First-principles data

NH on Al/Co-terminated CoAl(110) with 14.3 preadsorbed O atoms/nm², lateral cell area: 0.91 nm² by rev-vdW-DF2 (remark: the surface itself rearranges; the layer rearranges into a lower form than its reference; an adsorbed state may be short-lived; the layer has a lower arrangement that the search missed; may include a further rebuilding of the surface; the layer is metastable) -> shortest bond from adsorbate N to surface Al 1.82 Å, shortest bond from adsorbate N to surface Co 1.94 Å, N-H bond length within the adsorbate 1.02 Å
O interstitial defect in amorphous InGaZnO$_{4}$, cooling rate = 270 K/ps, site adopting a peroxide structure at charge 0, where one O sits 1.98 and 2.12 Å from two Ga and the other 2.09 and 2.22 Å from two In, electron chemical potential at the CBM, energies relative to ½O$_{2}$ by HSE06 (relaxed in HSE06) (remark: a learned potential made the glass; not checked against measurements, and a related check on crystals missed; one site in one model; includes a lasting rearrangement of the glass) -> formation energy (charge -2) -1.83 eV